Task: estimate the DFT-r2SCAN result for Hf4Ga2CN (P-3m1).
Answer: average Hf Bader charge 1.62 e, average Ga Bader charge -1.11 e, average C Bader charge -2.25 e and average N Bader charge -2.02 e

Task: estimate the r²SCAN + SOC result for VMnAl2 (F-43m).
Answer: total spin magnetisation (μ₀M_spin) 0.06 T

Task: estimate the DFT-r2SCAN result for CdAs2O6 (P-31m).
Answer: electron eff. mass (ab plane) 0.28 mₑ and effective electron mass in the c direction 0.33 mₑ

Task: estimate the DFT-r2SCAN result for Na5Dy4Si4O16F (I-4) (remark: 4f levels left out).
Answer: bandgap pressure coefficient αP 59.6 meV/GPa, calculated dE_g/d ln V -7.12 eV, calculated rate of change of the minimum vertical gap with the natural logarithm of volume -7.40 eV and bulk modulus under hydrostatic loading 119 GPa